Simulation summary

CrAsS4 (31-3) (space group C2/m), terminated by S (out of CrAsS4), with CrAsS3 (out of CrAsS4) and CrAsS4 beneath, from the bulk band edges by HSE => electron affinity 5.58 eV
rooseveltite (BiAsO4), (010) surface plane, terminated by half a plane of O, with O, BiO, As, O, O, As, BiO, O, 2 O and O beneath, from the bulk band edges by HSE => electron affinity 3.82 eV
Sr2AgIrO6 (100) (space group P-1), O-terminated, with O and O beneath, from the bulk band edges by HSE => electron affinity 4.74 eV
In2AsP (space group I-42d), (001) surface, ending in half a plane of In over AsP, from the bulk band edges by r²SCAN+rVV10 => electron affinity 4.26 eV